First-principles data

## transition state in the aqueous cleavage of the Sc-O bond of Sc(OH)2(H2O)-OSi(OH)3 (a cluster model of a silicate of Sc) by water, 3 further explicit waters, in pure water, hydrolysis; at this point: Sc-O breaks
B3LYP-D4/C-PCM results
Sc-O distance (bond to the leaving group): 3.061 Å
magnitude of the imaginary frequency: 64 cm-1

## first reaction intermediate formed when the HF2⁻ ion cleaves the Sc-O bond of ScCl2(H2O)-OSc(OH)2(H2O) (a model cluster for Sc2O3) in aqueous solution, 3 further explicit waters, etchant at 1 mol/L, a path on which the metal first binds the new group; at this point: with the bond whole and a new group other than water on the metal
B3LYP-D4/C-PCM results
Sc-O distance (bond to the leaving group): 2.091 Å
Sc-F distance (new bond): 1.935 Å
angle between the new bond and the bond to the leaving group: 93 degrees

## second transition state of Sc-O bond breaking during aqueous etching of Sc2O3 with HCl (modeled by the Sc(OH)F(H2O)-OSc(OH)2(H2O) cluster), 3 further explicit waters, etchant at 1 mol/L, its parts already together, a path on which the metal first binds the new group; at this point: Sc-O breaks
B3LYP-D4/C-PCM results
Sc-O distance (bond to the leaving group): 3.090 Å
magnitude of the imaginary frequency: 78 cm-1